{"formula": "rhombohedral AlIn4As4Sb", "sg": "R3m", "xc": "PBEsol", "G_Hill [GPa]": 25.06, "Hill Young's modulus EH [GPa]": 65.17, "C11 [GPa]": 91.47, "C12 [GPa]": 39.00, "C13 [GPa]": 31.61, "C33 [GPa]": 102.1}